Calculated properties

ωB97X-D3(BJ) gives the gas-phase protolysis TiI4 + PH3 → Ti(PH2)I3 + HI a distance between the newly bonded Ti and P atoms in the first product of 2.37 Å, a MBO(Ti–P) for the new bond in the first product of 1.17, a charge on Ti in the first product from Hirshfeld population analysis of 0.20 e, an interatomic distance R(H-I) of the newly created bond in the second product of 1.61 Å and a H–I Mayer bond order in the second product (new bond) of 0.99.